GGA-PBE gives the (001) surface of Fe2Ni3 (Immm) (19.0 Å film) a surface energy of 2.34 J/m².
GGA-PBEsol gives the (110) surface of CaGeN2 (I-42d) (3.8 Å film) a surface energy of 1.41 J/m².
SevenNet-l3i5 (machine-learned potential) gives a SrMgScCd(110) slab (P4mm, #99) (d_slab = 5.2 Å) a surface energy of 0.40 J/m².
PET-OMat-S (machine-learned potential) predicts that an ordered MnSe0.5Te0.5(11-20) slab (R3m, #160) (d_slab = 6.3 Å) (remark: not the ground state) has a surface energy of 0.32 J/m².